First-principles data

rev-vdW-DF2 gives MgH2F4 [P21/c] a calculated direct band gap of 7.42 eV. r²SCAN+U gives TiRuO4 [I41/a] a calculated direct band gap of 0.41 eV.